Calculated properties

a fit to the RPA's screening (on r2SCAN's bands) predicts that ZnTe (F-43m) has an inverse range of the screening of 1.17 Å⁻¹.
a fit to the RPA's screening (on r2SCAN's bands) predicts that α-B2O3 (P3121) has an inverse range of the screening of 1.48 Å⁻¹.